r2SCAN+rVV10, for the best-conducting or the mean polarisation run on SrZn2Sb2 (space group P-3m1) finished: interband onset energy (interband ε₂ = 1, best-conducting or average polarisation) = 1.09 eV
r2SCAN, for the best-conducting or the mean polarisation run on TiTaS4 (space group P2/m) finished: interband onset energy (interband ε₂ = 1, best-conducting or average polarisation) = 0.55 eV
r2SCAN+rVV10, for the best-conducting or the mean polarisation run on SrAgO2 (space group P4/mmm) finished: interband onset energy (interband ε₂ = 1, best-conducting or average polarisation) = 2.21 eV, first plasmon energy Ep (best-conducting or mean polarisation) = 2.33 eV
r2SCAN+rVV10, for the best-conducting or the mean polarisation run on NaTh2Se4S2 (space group Immm) finished: interband onset energy (interband ε₂ = 1, best-conducting or average polarisation) = 1.54 eV, first plasmon energy Ep (best-conducting or mean polarisation) = 15.67 eV
r2SCAN+rVV10, for the best-conducting or the mean polarisation run on Ta2SiNS4 (space group P-3m1) finished: interband onset energy (interband ε₂ = 1, best-conducting or average polarisation) = 0.35 eV
r2SCAN, for the best-conducting or the mean polarisation run on Cu3AlO2 (space group P-3m1) finished: interband onset energy (interband ε₂ = 1, best-conducting or average polarisation) = 0.95 eV
r2SCAN+rVV10, for the best-conducting or the mean polarisation run on KBaBi2O6 (space group I-42m) finished: interband onset energy (interband ε₂ = 1, best-conducting or average polarisation) = 2.03 eV, first plasmon energy Ep (best-conducting or mean polarisation) = 1.63 eV
r2SCAN+rVV10, for the best-conducting or the mean polarisation run on NeHfCl3 (space group P63/mmc) finished: interband onset energy (interband ε₂ = 1, best-conducting or average polarisation) = 0.35 eV, first plasmon energy Ep (best-conducting or mean polarisation) = 2.49 eV
r2SCAN+rVV10, for the best-conducting or the mean polarisation run on Cs2BH4 (space group P3m1) finished: interband onset energy (interband ε₂ = 1, best-conducting or average polarisation) = 6.64 eV, first plasmon energy Ep (best-conducting or mean polarisation) = 1.65 eV
r2SCAN, for the best-conducting or the mean polarisation run on BaSbO3 (space group Pm-3m) finished: interband onset energy (interband ε₂ = 1, best-conducting or average polarisation) = 3.93 eV, first plasmon energy Ep (best-conducting or mean polarisation) = 1.96 eV
r2SCAN, for the best-conducting or the mean polarisation run on Ba2BiSnO6 (space group Fm-3m) finished: interband onset energy (interband ε₂ = 1, best-conducting or average polarisation) = 2.95 eV, first plasmon energy Ep (best-conducting or mean polarisation) = 1.29 eV
r2SCAN+rVV10, for the best-conducting or the mean polarisation run on Cs2PdAu (space group P-3m1) finished: interband onset energy (interband ε₂ = 1, best-conducting or average polarisation) = 0.93 eV, first plasmon energy Ep (best-conducting or mean polarisation) = 4.28 eV
r2SCAN+D4, for the best-conducting or the mean polarisation run on ZrCl3 (zirconium trichloride) (space group R-3c) finished: interband onset energy (interband ε₂ = 1, best-conducting or average polarisation) = 5.00 eV, first plasmon energy Ep (best-conducting or mean polarisation) = 2.39 eV
r2SCAN+rVV10, for the best-conducting or the mean polarisation run on Na2Ta3O6 (space group P6322) finished: interband onset energy (interband ε₂ = 1, best-conducting or average polarisation) = 0.64 eV, first plasmon energy Ep (best-conducting or mean polarisation) = 1.06 eV
r2SCAN, for the best-conducting or the mean polarisation run on Mg2Sb (space group F-43m) finished: interband onset energy (interband ε₂ = 1, best-conducting or average polarisation) = 0.99 eV, first plasmon energy Ep (best-conducting or mean polarisation) = 1.41 eV
r2SCAN, for the best-conducting or the mean polarisation run on CaNiAs (space group P-6m2) finished: interband onset energy (interband ε₂ = 1, best-conducting or average polarisation) = 0.51 eV, first plasmon energy Ep (best-conducting or mean polarisation) = 3.08 eV
r2SCAN, for the best-conducting or the mean polarisation run on Rb3Cl2 (space group R-3m) finished: interband onset energy (interband ε₂ = 1, best-conducting or average polarisation) = 6.89 eV, first plasmon energy Ep (best-conducting or mean polarisation) = 1.60 eV
r2SCAN+rVV10, for the best-conducting or the mean polarisation run on CsCuI4 (space group Cm) finished: interband onset energy (interband ε₂ = 1, best-conducting or average polarisation) = 0.85 eV, first plasmon energy Ep (best-conducting or mean polarisation) = 3.71 eV
r2SCAN+rVV10, for the best-conducting or the mean polarisation run on Ag2ZnCl6 (space group C222) finished: interband onset energy (interband ε₂ = 1, best-conducting or average polarisation) = 0.50 eV, first plasmon energy Ep (best-conducting or mean polarisation) = 2.95 eV
r2SCAN, for the best-conducting or the mean polarisation run on SrCuSi (space group P-6m2) finished: interband onset energy (interband ε₂ = 1, best-conducting or average polarisation) = 0.43 eV
r2SCAN, for the best-conducting or the mean polarisation run on 1T-tantalum(IV) sulfide (space group P-3m1) finished: interband onset energy (interband ε₂ = 1, best-conducting or average polarisation) = 0.57 eV, first plasmon energy Ep (best-conducting or mean polarisation) = 21.97 eV
r2SCAN+rVV10, for the best-conducting or the mean polarisation run on Na4SnSb3 (space group Pmm2) finished: interband onset energy (interband ε₂ = 1, best-conducting or average polarisation) = 3.30 eV, first plasmon energy Ep (best-conducting or mean polarisation) = 1.45 eV